Simulation summary

r²SCAN gives a (001)-oriented surface of RbHgBr3 (rubidium mercury bromide) (space group C2/m, #12) (20.4-Å-thick slab) a surface energy σ of 0.09 J m⁻².